Calculated properties

[scalar-relativistic PBE0] single gas-phase pair of neutral F and Cd atoms, CM-frame energies, classical scattering off the repulsive wall of the lowest electronic state found (remark: not checked against measurements): cross section for momentum transfer at an energy of 100 eV = 3.11 Å², cross section for momentum transfer at an energy of 300 eV = 1.83 Å², cross section for momentum transfer at an energy of 1000 eV = 0.916 Å², cross section for momentum transfer at an energy of 3000 eV = 0.425 Å²
[rev-vdW-DF2] one Co atom on suspended single-layer 1H-NbS2 with two vertically aligned S vacancies, one per face, where the adatom comes to rest: Bader partial charge of cobalt = -0.46 e, μ_Co (Hirshfeld) = 0.00 Bohr magnetons, total magnetisation = 0 Bohr magnetons, d_min(Co–Nb) = 2.31 Å